Calculated properties

## TaVCSe$_{2}$ in P3m1
r²SCAN+rVV10 results
DOS within ~0.2 eV of E$_{F}$: 0.227 states/eV per atom